First-principles data

We ran r²SCAN+rVV10 on the etch step (*Si)2(*SiH)Si(NH2) + H2O(g) + H2O(g) → (*Si)(*SiH)Si(NH2)(OH) + *SiH + H2O(g) (H2O breaking the Si-Si back bond, with a second H2O as the proton's relay) on (2×1)-reconstructed Si(100) surface with one NH2/H pair on every dimer and all NH2 on the same side of the row (cell area 1.18 nm²) and found that its ZPE correction to the activation energy from the adsorbed state is -0.15 eV, its ZPE correction to E_TS (referenced to the separated reactants) is 0.04 eV, its ZPVE correction to ΔE_coads of the two molecules in the pre-reaction state is 0.18 eV and its zero-point vibrational energy (ZPVE) correction to the reaction energy, with reactants and products at infinite separation is 0.03 eV.